rev-vdW-DF2 run on bilayer with ZrSe2 below and SnSSe above, AbC CaB stacking, SnSSe layered S-Sn-Se from the bottom, sites lettered from the bottom, anions in capitals, strained to a common lattice (remark: not checked against measurements; rough, as the gap is nearly or fully closed; sensitive to the choice of valence shells) finished: energy difference ΔE from the AbC AbC configuration = 98.08 meV per unit cell, interlayer separation measured between the facing planes of atoms = 3.611 Å
r2SCAN+rVV10 run on upper-layer-shifted HfSSe/HfS2 bilayer, 7/12 of the long diagonal from AbC CaB, with HfSSe on top ordered Se-Hf-S from the bottom, sites lettered from the bottom, anions in capitals, strained to a common lattice, AbC AbC is at 1/3 (remark: not checked against measurements) finished: energy difference ΔE from the AbC AbC configuration = 23.94 meV per unit cell, interlayer separation measured between the facing planes of atoms = 3.241 Å, electrostatic potential step Δφ across the slab (vacuum above minus below) = 48.7 mV
HSE06-D3(BJ) on r2SCAN+rVV10 geometries run on a bilayer of PtSSe (Se-Pt-S from the bottom) on HfS2 in AbC CaB stacking, sites lettered from the bottom, anions in capitals, strained to a common lattice (remark: not checked against measurements; sensitive to the layer spacing, which this method didn't relax) finished: energy difference ΔE from the AbC AbC configuration = 133.84 meV per unit cell